DFT results

Calculations on a neutral O vacancy (next to 2 Nb) in K3TiNb2O9 (P-3m1) (30-atom cell) with DFT-r2SCAN yield a mean outward shift of the defect site's first shell of neighbours of 0.261 Å and a largest shift of a host atom of 0.261 Å.
Calculations on a neutral Cr-on-Ca antisite in Ca2CrTaO6 (C2/m) (40-atom cell) with DFT-r2SCAN (remark: not the ground state) yield a mean outward shift of the defect site's first shell of neighbours of -0.067 Å and a largest shift of a host atom of 0.132 Å.
Calculations on a neutral vacancy on the iron sublattice in rhombohedral IrFe3Sc2 (No. 166) (24-atom simulation cell) with DFT-r2SCAN yield a mean outward shift of the defect site's first shell of neighbours of -0.011 Å and a largest shift of a host atom of 0.060 Å.
With DFT-r2SCAN, we obtain for a neutral vacancy on the magnesium sublattice in rhombohedral CrY3Mg2S8 (No. 166) (28-atom simulation cell) a mean outward shift of the defect site's first shell of neighbours of 0.034 Å and a largest shift of a host atom of 0.266 Å.
With DFT-r2SCAN, we obtain for neutral calcium on the aluminum site (12-fold site) in orthorhombic Al8Mn4Ca (No. 71) (26-atom simulation cell) (remark: doubtful) a mean outward shift of the defect site's first shell of neighbours of 0.084 Å and a largest shift of a host atom of 0.215 Å.
Calculations on a neutral vacancy on the tellurium sublattice (next to 4 Zn) in tetragonal Zn2MgTe3 (No. 119) (30-atom simulation cell) with DFT-r2SCAN yield a mean outward shift of the defect site's first shell of neighbours of -0.036 Å and a largest shift of a host atom of 1.199 Å.
Calculations on neutral selenium on the tellurium site (site 1 of 2) in monoclinic Te3Se4 (No. 12) (35-atom simulation cell) with r²SCAN+D3(BJ) yield a mean outward shift of the defect site's first shell of neighbours of -0.166 Å and a largest shift of a host atom of 0.212 Å.
With DFT-r2SCAN, we obtain for a neutral vacancy on the copper sublattice (14-fold site) in orthorhombic Al2ZnCu3 (No. 74) (24-atom simulation cell) a mean outward shift of the defect site's first shell of neighbours of -0.044 Å and a largest shift of a host atom of 0.138 Å.